Task: estimate the HSE06+SOC result for orthorhombic Sr2BaAs4 [Fdd2].
Answer: undoped electrical conductivity over relaxation time along the a axis at 600 K 0.00041 ×10¹⁸ per Ω m s, undoped electrical conductivity over relaxation time along the a axis at 900 K 0.024 ×10¹⁸ per Ω m s, relaxation-time-normalized electrical conductivity of the undoped crystal parallel to the b axis at 600 K 7.3e-05 ×10¹⁸ per Ω m s, relaxation-time-normalized electrical conductivity of the undoped crystal parallel to the b axis at 900 K 0.0049 ×10¹⁸ per Ω m s, undoped electrical conductivity over relaxation time along the c axis at 600 K 0.00012 ×10¹⁸ per Ω m s and undoped electrical conductivity over relaxation time along the c axis at 900 K 0.0083 ×10¹⁸ per Ω m s

Task: estimate the r2SCAN+SOC result for holes in the valence band of tetragonal zinc aluminum telluride [I-4].
Answer: peak relaxation-time-normalized power factor at 300 K 7.4 ×10¹⁰ W/(m K² s), peak relaxation-time-normalized power factor at 600 K 23 ×10¹⁰ W/(m K² s) and peak relaxation-time-normalized power factor at 900 K 40 ×10¹⁰ W/(m K² s)

Task: estimate the r2SCAN+U result for tetragonal MnSr2Si2O7 [P-421m].
Answer: rms displacement of O along c at 298 K 0.092 angstrom and u_rms of O perpendicular to c at 298 K 0.109 angstrom

Q: What does DFT-r2SCAN give for trigonal MoSc2Ba3O9 [P-3m1]?
A: The phonon contribution to the Helmholtz free energy (T = 50 K) is 56 meV per atom, the phonon contribution to the Helmholtz free energy (T = 100 K) is 54 meV per atom, the phonon contribution to the Helmholtz free energy (T = 200 K) is 43 meV per atom, the phonon contribution to the Helmholtz free energy (T = 298 K) is 23 meV per atom, the phonon contribution to the Helmholtz free energy (T = 600 K) is -76 meV per atom and the phonon contribution to the Helmholtz free energy (T = 1000 K) is -264 meV per atom.